formula; symmetry; method; shortest Hf nearest-neighbour distance [angstrom]; longest Hf bond length in the first coordination shell [angstrom]
monoclinic Hf2Ti3VN6; Cm; GGA-PBEsol; 2.097; 2.244
HfTiO4; Pc; GGA-PBEsol; 2.050; 2.229
monoclinic HfSnO4; P2_1/m; GGA-PBEsol; 2.015; 2.348
monoclinic Hf2TiMoSi2; P2_1/m; GGA-PBE; 2.726; 3.114